Q: What does DFT (r2SCAN) give for an ordered substitutional alloy with Si occupying 1/8 of the N sites in TiN [Fm-3m, no. 225] (neutral Ti8N7Si cell of symmetry Fm-3m, in tension along [100], other stresses relaxed)?
A: The Cauchy stress at 15% tensile strain is 29.1 GPa, the Cauchy stress at 17.5% tensile strain is 28.6 GPa and the Cauchy stress at 20% tensile strain is 26.9 GPa.

Task: estimate the DFT (PBEsol) result for an ordered substitutional alloy with Sn occupying 1/16 of the Ru sites in Ru [P63/mmc, no. 194] (neutral Ru15Sn supercell, space group P-6m2, uniaxial tension along [0001], all other stress components relaxed).
Answer: Cauchy stress at 1% tensile strain 4.85 GPa, Cauchy stress at 2.5% tensile strain 11.6 GPa, Cauchy stress at 5% tensile strain 21.3 GPa, Cauchy stress at 7.5% tensile strain 28.9 GPa, Cauchy stress at 10% tensile strain 33.2 GPa and Cauchy stress at 12.5% tensile strain 33.9 GPa

Task: estimate the DFT (PBEsol) result for Al2Pt [Fm-3m, no. 225] (CaF2 prototype, tensile axis ∥ [100], constant hydrostatic P = 8 GPa, other σ_ij relaxed, σ = ε = 0 under pressure alone).
Answer: Cauchy stress at 1% tensile strain 0.97 GPa, Cauchy stress at 2.5% tensile strain 2.31 GPa, Cauchy stress at 5% tensile strain 4.39 GPa and Cauchy stress at 7.5% tensile strain 6.30 GPa

Q: What does RPBE give for Rh [Fm-3m, no. 225] (stretched along [221], otherwise unconstrained) (remark: past the first instability in r2SCAN)?
A: The Cauchy stress at 8.8% tensile strain is 20.7 GPa, the Cauchy stress at 10% tensile strain is 21.2 GPa, the Cauchy stress at 11.2% tensile strain is 20.9 GPa and the Cauchy stress at 12.5% tensile strain is 19.1 GPa.

Q: What does DFT (PBEsol) give for TaSi2 [P6222, no. 180] (C40-type, [0001] tensile loading, transverse and shear stresses relaxed) (remark: past the first instability in r2SCAN)?
A: The Cauchy stress at 17.5% tensile strain is 37.4 GPa, the Cauchy stress at 20% tensile strain is 37.8 GPa, the Cauchy stress at 22.5% tensile strain is 37.4 GPa and the Cauchy stress at 25% tensile strain is 36.0 GPa.

Task: estimate the RPBE result for HfB2 [P6/mmm, no. 191] (AlB2 prototype, [10-10] tensile loading, all other stresses zero).
Answer: Cauchy stress at 11.2% tensile strain 32.7 GPa, Cauchy stress at 12.5% tensile strain 32.4 GPa and Cauchy stress at 15% tensile strain 31.1 GPa

Q: What does RPBE give for InAs [F-43m, no. 216] (uniaxial strain ⊥ (111), zero transverse strain)?
A: The Cauchy stress at 1.2% tensile strain is 1.00 GPa, the Cauchy stress at 3% tensile strain is 2.42 GPa, the Cauchy stress at 6% tensile strain is 4.45 GPa, the Cauchy stress at 9% tensile strain is 5.99 GPa, the Cauchy stress at 12% tensile strain is 6.96 GPa and the Cauchy stress at 14% tensile strain is 7.17 GPa.

Q: What does RPBE give for CrSi2 [P6222, no. 180] (C40-type, [2-1-10] tensile loading, transverse and shear stresses relaxed)?
A: The Cauchy stress at 15% tensile strain is 28.6 GPa, the Cauchy stress at 17.5% tensile strain is 28.8 GPa and the Cauchy stress at 20% tensile strain is 28.1 GPa.

Q: What does DFT (r2SCAN) give for FeCo [Pm-3m, no. 221] (stretched along [100], otherwise unconstrained)?
A: The Cauchy stress at 15% tensile strain is 21.0 GPa, the Cauchy stress at 17.5% tensile strain is 22.2 GPa, the Cauchy stress at 19.2% tensile strain is 22.9 GPa, the Cauchy stress at 20% tensile strain is 22.7 GPa, the Cauchy stress at 21.2% tensile strain is 21.9 GPa and the Cauchy stress at 22.5% tensile strain is 19.3 GPa.

Task: estimate the RPBE result for GaSb [F-43m, no. 216] (stretched along [110], otherwise unconstrained).
Answer: Cauchy stress at 1% tensile strain 0.68 GPa, Cauchy stress at 2.5% tensile strain 1.65 GPa, Cauchy stress at 5% tensile strain 3.07 GPa, Cauchy stress at 7.5% tensile strain 4.24 GPa, Cauchy stress at 10% tensile strain 5.25 GPa and Cauchy stress at 12.5% tensile strain 6.06 GPa

Q: What does DFT (r2SCAN) give for ScAl3 [Pm-3m, no. 221] (L1_2 structure, uniaxial strain normal to (100), lateral lattice fixed) (remark: past the first instability in r2SCAN)?
A: The Cauchy stress at 33% tensile strain is 19.0 GPa and the Cauchy stress at 36% tensile strain is 18.6 GPa.

Q: What does RPBE give for TaN [P-62m, no. 189] (ε-phase, [0001] tension, all other stress components relaxed) (remark: past the first instability in r2SCAN)?
A: The Cauchy stress at 35% tensile strain is 68.8 GPa, the Cauchy stress at 37.5% tensile strain is 68.3 GPa and the Cauchy stress at 40% tensile strain is 67.2 GPa.

Q: What does DFT (r2SCAN) give for WC [P-6m2] (WC-type structure, in uniaxial strain normal to (0001), lateral lattice held)?
A: The Cauchy stress at 1.2% tensile strain is 11.6 GPa, the Cauchy stress at 3% tensile strain is 27.4 GPa, the Cauchy stress at 6% tensile strain is 49.8 GPa, the Cauchy stress at 9% tensile strain is 67.9 GPa and the Cauchy stress at 12% tensile strain is 82.3 GPa.

Q: What does DFT (r2SCAN) give for Al3Nb [I4/mmm, no. 139] (D022 structure, [001] tensile loading, all other stress components relaxed to zero)?
A: The Cauchy stress at 1% tensile strain is 2.75 GPa, the Cauchy stress at 2.5% tensile strain is 6.65 GPa, the Cauchy stress at 5% tensile strain is 12.6 GPa, the Cauchy stress at 7.5% tensile strain is 17.8 GPa, the Cauchy stress at 10% tensile strain is 22.1 GPa and the Cauchy stress at 12.5% tensile strain is 25.7 GPa.

Q: What does DFT (r2SCAN) give for an ordered alloy with Pb on 1 of 16 Cu sites in Cu [Fm-3m] (neutral Cu15Pb cell of symmetry Im-3m, in tension along [110], other stresses relaxed)?
A: The Cauchy stress at 1% tensile strain is 1.12 GPa, the Cauchy stress at 2.5% tensile strain is 2.39 GPa, the Cauchy stress at 5% tensile strain is 3.52 GPa, the Cauchy stress at 6.2% tensile strain is 3.71 GPa, the Cauchy stress at 6.8% tensile strain is 3.76 GPa and the Cauchy stress at 7.5% tensile strain is 3.70 GPa.

Task: estimate the DFT (r2SCAN) result for Pd2Si [P-62m] (Fe2P-type structure, in tension along [0001], other stresses relaxed) (remark: past the first instability in r2SCAN).
Answer: Cauchy stress at 27.5% tensile strain 21.3 GPa, Cauchy stress at 30% tensile strain 22.1 GPa, Cauchy stress at 32.5% tensile strain 22.6 GPa, Cauchy stress at 35% tensile strain 23.1 GPa, Cauchy stress at 37.5% tensile strain 23.4 GPa and Cauchy stress at 40% tensile strain 23.6 GPa

Task: estimate the DFT (PBEsol) result for an ordered substitutional alloy with Y occupying 1/4 of the Al sites in AlN [P63mc, no. 186] (wurtzite-type, uncharged Al3YN4 cell in space group P3m1 with full (0001) monolayers of Y, [0001] tensile loading with all other stresses relaxed to zero) (remark: the cell distorts with no load, and only one orientation of that was followed; a plane has slipped, so the cell is no longer wurtzite).
Answer: Cauchy stress at 14.1% tensile strain 32.8 GPa